First-principles data

## YAgAu (space group P4/nmm)
DFT-r2SCAN results
resistivity × MFP, worst axis: 24.2 ×10⁻¹⁶ Ω m²

## Ho5Ir4Si10 (space group P4/mbm)
DFT-r2SCAN results
resistivity × MFP, worst axis: 47.1 ×10⁻¹⁶ Ω m²

## Ta2NiP (space group P21/m)
DFT-r2SCAN results
resistivity × MFP, worst axis: 25.6 ×10⁻¹⁶ Ω m²

## Mg8Ru (space group I4/mmm)
DFT-r2SCAN results
resistivity × MFP, worst axis: 22.9 ×10⁻¹⁶ Ω m²